Computed values

We ran transition-state theory on rev-vdW-DF2//r2SCAN+rVV10 on methoxo(methyl)bis(methylcyclopentadienyl)hafnium adsorbed on TiN(111) terminated by a full O overlayer where the next N plane would sit, with one H per three O (1.62 nm² surface unit cell) (remark: not checked against measurements) and found that its E_a(molecular desorption, 250 °C) in the Arrhenius rate law is 1.03 eV, its decadic logarithm of the molecular desorption rate constant in s⁻¹ at 150 °C is 7.7, its decadic logarithm of the molecular desorption rate constant in s⁻¹ at 250 °C is 10.0, its decadic logarithm of the molecular desorption rate constant in s⁻¹ at 350 °C is 11.6 and its decadic logarithm of the molecular desorption rate constant in s⁻¹ at 450 °C is 12.7.